cubic Co2ZnAl (Fm-3m) / DFT-r2SCAN / net magnetic moment μ 0.00 μB/atom
Zn2Sn2As3P (P2221) / r²SCAN+rVV10 / net magnetic moment μ 0.00 μB/atom
tetragonal SrLa2Al2SiO9 (I4/mmm) / DFT-HSE06 / net magnetic moment μ 0.00 μB/atom
InGaV2O6 (P-3m1) / r²SCAN+U (remark: the magnetic order is undecided) / net magnetic moment μ 0.00 μB/atom
monoclinic PbTiO3 (P2/c) / r²SCANh / net magnetic moment μ 0.00 μB/atom
Ga2Se (I41/amd) / r²SCAN+rVV10 / net magnetic moment μ 0.00 μB/atom
monoclinic Mn2IF3 (C2) / r²SCAN+U / net magnetic moment μ 0.00 μB/atom
orthorhombic Cu2PSe4F (P21212) / r²SCAN+rVV10 / net magnetic moment μ 0.00 μB/atom
monoclinic Bi2S5 (P21) / r²SCAN+rVV10 / net magnetic moment μ 0.00 μB/atom
hexagonal Sc2TiAl (P63/mcm) / DFT-r2SCAN (remark: the magnetic order is undecided) / net magnetic moment μ 0.51 μB/atom
AuGaSiO5 (Aem2) / DFT-r2SCAN / net magnetic moment μ 0.00 μB/atom
monoclinic NiAu2As2 (P2/m) / r²SCAN+rVV10 / net magnetic moment μ 0.00 μB/atom